[PBEsol] rhombohedral Mg₄ZrNb₃N₈ [R3̄m], Pb-on-Nb substitution, 1 in 6: ΔE_sub = 6.45 eV
[PBEsol] orthorhombic Sr₂CdAsSb [Cmc2₁], Si-on-Sb substitution, 1 in 6 (remark: doubtful): ΔE_sub = 1.83 eV